When Nb2Ag [I4/mmm, tetragonal] is calculated with DFT-PBEsol, the formation enthalpy is 0.11 eV atom⁻¹.
We ran N12 on MgNiAl2 [Cmcm, orthorhombic] and found that its formation enthalpy is -0.40 eV atom⁻¹.